| compound | case | theory | remark | result |
|---|---|---|---|---|
| IrF6/Si2H6 thermal ALD process for Ir on Ir(111) | doses: 10 Pa for 2 s then 100 Pa for 10 s, with 5 s purges | a mean-field microkinetic model on optB88-vdW//rev-vdW-DF2 (worse than guessing on published processes) | this model missed its lab check; some by-products' volatility is assumed; saturation is unsure, as dense layers rebuild the surface; no growth of Ir, with solid Ir4Si5 favoured; that may be false, as this functional puts deposition too far uphill | net Ir growth per cycle (100 °C) 0.00 atoms/nm² |
| thermal atomic layer deposition of IrSi on the silicon-terminated (011) surface of IrSi (lattice constants b < a < c) from Ir(acac)(CO)2 followed by SiH3Cl | doses: 10 Pa for 2 s then 100 Pa for 10 s, with 5 s purges, acac: acetylacetonate | a mean-field microkinetic model on optB88-vdW//rev-vdW-DF2 (worse than guessing on published processes) | this model missed its lab check; growth from the precursor alone may be false; the precursor already loosens a ligand as it lands; the model has no sink for the precursor's carbon, so any that stays limits growth; some by-products' volatility is assumed; saturation is unsure, as dense layers rebuild the surface; no growth of IrSi, with solid SiO2 favoured; that may be false, as this functional puts deposition too far uphill | net Ir growth per cycle (100 °C) 0.00 atoms/nm²; net Si growth per cycle (100 °C) 0.00 atoms/nm²; net Ir growth per cycle (200 °C) 0.069 atoms/nm²; net Si growth per cycle (200 °C) 0.12 atoms/nm² |